{"compound": "NbWTi₄Si₂C₈", "space_group": "#6", "method": "GGA-PBEsol", "density of states within about 0.4 eV of the Fermi level [states/eV per atom]": 0.335}
{"compound": "YScO₄", "space_group": "#8", "method": "DD-r²SCANH", "calculated smallest direct gap [eV]": 6.357}
{"compound": "NpPd₂Si₂", "space_group": "#139", "system": "+1.2% isotropic strain within the (110) plane", "method": "GGA-PBEsol", "remark": "not the ground state", "volume [Å³ per atom]": 17}
{"compound": "C₃H₉ISn", "space_group": "#11", "method": "HSE06+D3(BJ)", "lowest optical phonon at the zone centre (negative if imaginary) [cm⁻¹]": 26.19}